DFT results

compound; system; theory; remark; effective activation energy of defect diffusion, charge state +1, 100 to 400 °C [eV]; common logarithm of the pre-exponential diffusion constant D₀ in cm² s⁻¹, charge state +1, 100 to 400 °C
interstitial H in amorphous InGaZnO4 (cooling rate of 270 × 10¹² K/s); realization no. 5 of the 168-atom cell; HSE06 + transition-state theory with r2SCAN prefactors; "a learned potential made the glass; the activation energy is too high, to judge by measurements; the highest saddle's energy is only estimated"; 0.99; -1.6